With r2SCAN+rVV10, we obtain for a neutral missing vanadium atom in zirconium vanadium oxide (ZrVO4) in P2/c (24-site supercell) a total spin magnetic moment of the cell of 1 μB and a largest on-site spin moment of 0.361 μB.
With r2SCAN meta-GGA, we obtain for the (010) surface of TlHClBr in Cm (15.0 Å film) a calculated band-gap energy of 3.9 eV.
Calculations on a barium dopant on a strontium site in SrYGa4 intermetallic in I-4m2 (1/5 substitution) with r2SCAN meta-GGA yield a unit cell dimension a of 4.282 Å, a cell length c of 15.09 Å, a ⟨d⟩ from the doped site to its 12 NNs of 3.356 Å and a volume change per atom of 1.289 %.
Calculations on a gallium dopant on a chromium site in BaCrP2O7 in P-1 (1/4 substitution) with PBEsol+DMFT yield a max. long-lived d moment (PM state) of 3.926 μB and a largest instantaneous d-shell magnetic moment of 3.969 μB.